Simulation summary

Task: estimate the ωB97X-D3(BJ) result for the pre-reaction complex of the gas-phase ligand exchange SiHCl3 + AlCl3 → SiCl4 + AlHCl2 (singlet).
Answer: distance between the Si and H atoms whose bond is broken in the reaction 1.46 Å, bond order (Mayer) of the Si–H bond broken on going from reactants to products 0.94, distance between the Al and Cl atoms whose bond is broken in the reaction 2.10 Å, bond order (Mayer) of the Al–Cl bond broken on going from reactants to products 1.16, Si-Cl internuclear distance for the bond formed in going from reactants to products 3.53 Å and Mayer bond order of the Si–Cl bond formed in the reaction 0.04